First-principles data

Ta2IrCo5 (Amm2) by DFT (PBEsol) (remark: without LO-TO splitting) => top zone-centre optical mode 291 cm^-1